First-principles data

* low-density amorphous InGaZnO4 (5.53 g/cm³), In atom (with a share of the trapped electrons; neighbours O at 2.17, 2.22, 2.23 and 2.27 Å; nearest metal Ga at 2.73 Å; 1.53 Å from the defect) at an O vacancy (charge 0; the missing O was bonded to 2 In and 1 Ga; nearest metals In at 1.5 Å, Ga at 1.7 Å, In at 2.5 Å, Zn at 3.2 Å and In at 3.5 Å): HSE06 ΔSCF on r2SCAN geometries (remark: not checked against measurements; a learned potential made the glass) indium 3d core-level binding energy minus its mean value in the film without defects -0.25 eV